Calculated properties

crystal; space group; system; method; density [g/cm³]; atomisation energy per atom [eV atom⁻¹]; experimental value
orthorhombic Al2Se3; Pmmn; ISPIN = 1; r2SCAN+rVV10; 3.73; 4.09; "Al2Se3 (defect wurtzite, P63mc): density 3.91 g/cm³; Al2Se3 (phase not stated): cohesive energy 3.93 eV per atom (heats of formation)"